Simulation summary

When the aqueous cleavage of the Si-O bond of Si(OH)2F-OSi(OH)3 (a cluster model of SiO2) by HF (2 further explicit waters, etchant at 1 mol/L, associative path) is calculated with PBE0-D3(BJ)/SMD//B3LYP-D4 (remark: this method missed its lab check), the ΔGPC relative to isolated reactants (T = 25 °C) is 8.6 kJ/mol.
We ran optB88-vdW on rev-vdW-DF2 geometries on an ordered monolayer of the amine C8H19N (R-NH2 → RNH2*, R = octyl) on pristine Re(0001) (2-molecule cell, 4.36 molecules/nm²) (remark: not checked against measurements; noisy by about 0.05 eV) and found that its work function of the bare surface is 5.26 eV.
When a 6-layer stack of WSe2 in AbA CaC AbA CaC AbA BcB stacking (sites lettered from the bottom, anions in capitals) is calculated with HSE06 on r2SCAN+rVV10 geometries (remark: not checked against measurements), the valence-band maximum (VBM) at Γ vs. vacuum above the slab is -5.288 eV, the layer 1 contribution to the VBM (layers counted from the bottom) is 2 %, the layer 2 contribution to the VBM (layers counted from the bottom) is 13 %, the layer 3 contribution to the VBM (layers counted from the bottom) is 27 %, the layer 4 contribution to the VBM (layers counted from the bottom) is 29 % and the layer 5 contribution to the VBM (layers counted from the bottom) is 22 %.
We ran r2SCAN meta-GGA on Sc on Si's site in ZrSiO4 (space group I41/amd) (remark: the spin is unsure; this charge state isn't settled) and found that its on-site magnetic moment of Sc in the +2 charge state, integrated over the PAW sphere is -0.01 μB.
We ran r2SCAN meta-GGA on Si on Ga's site with added H near the interface of Al2O3 on GaN(0001) (depth 3.5 Å in the GaN, Ga-polar (0001) face against Al2O3, interface 1) (remark: one site in one model; the passivant doesn't stay bonded at the defect; its depth differs with its charge; not checked against measurements) and found that its E_bind(H) (relative to the isolated atom, εF at the VBM of GaN, positive if exothermic) is 2.70 eV and its BE w.r.t. free H atom (positive = bound, midgap EF in GaN) is 1.52 eV.
When an O atom (bonded to 3 Ga; 2.62 Å from the defect) (the lower in coupling of 2 such) at interstitial H (charge -1; as H on metal; nearest metals Ga at 1.6 Å, Ga at 2.6 Å, Ga at 2.7 Å, Ga at 2.8 Å and Zn at 2.9 Å) in amorphous Ga-Zn-O with Ga:Zn = 5:1 is calculated with r2SCAN meta-GGA (remark: such values missed their lab check; a learned potential made the glass; usually not the lowest form at this charge; the sign means little, as η is near 1), the ¹⁷O QCC (C_Q) is 3.91 MHz and the EFG asymmetry parameter η is 0.91.
We ran LAK on r2SCAN geometries on a Ga atom (neighbours O at 1.88, 1.88 and 1.90 Å; nearest metal Zn at 2.98 Å; 2.13 Å from the defect) with the most spin in its sphere at an O vacancy holding one H (charge 0; as H on metal; the missing O was bonded to 2 Ga and 1 Zn; nearest metals Ga at 2.0 Å, Zn at 2.0 Å, Ga at 2.1 Å, Ga at 3.4 Å and Zn at 3.9 Å) in amorphous InGaZnO_x (In/Ga/Zn molar ratio 1/3/2) (remark: not checked against measurements; a learned potential made the glass; the isotropic part lacks core polarization; this form is never the stable one in HSE06) and found that its ⁶⁹Ga Fermi-contact hyperfine constant is 4061 MHz, its smallest-magnitude principal value of the ⁶⁹Ga hyperfine tensor is 3971 MHz, its intermediate-magnitude principal component of the gallium-69 hyperfine interaction is 3972 MHz and its principal ⁶⁹Ga HFCC (largest in magnitude) is 4240 MHz.
When a free-standing (100) film of 6 cation layers cut from polar orthorhombic (Pca21) Hf0.5Zr0.5O2 (polar axis c, Hf and Zr in alternate planes, at +3% biaxial strain, bare) is calculated with HSE06 on r2SCAN+rVV10 geometries (remark: not checked against measurements; it may have no barrier to the lower form; only metastable), the electron potential energy in vacuum outside the positive polar surface minus that outside the negative one is -0.43 eV.